{"compound": "orthorhombic KCuHfTe2S", "space_group": "Cmcm, no. 63", "method": "r²SCAN+rVV10", "Vzz at the Te nucleus [×10²¹ V/m²]": 7.91, "quadrupole asymmetry parameter for tellurium": 0.80, "Vzz at the S nucleus [×10²¹ V/m²]": -3.38, "quadrupole asymmetry parameter for sulfur": 0.69, "S NQCC (absolute value) [MHz]": 5.68, "highest NQR transition frequency for S [MHz]": 3.06}
{"compound": "triclinic TlMn(SO4)2", "space_group": "P-1, no. 2", "method": "r²SCAN+U shifted to the HSE06 gap", "static refractive index n(0)": 1.82, "optical permittivity ε_opt": 3.31, "index of refraction at 589 nm": 1.89, "optical anisotropy Δn in the long-wavelength limit": 0.158, "Δn at 589 nm": 0.225, "Abbe value": 12}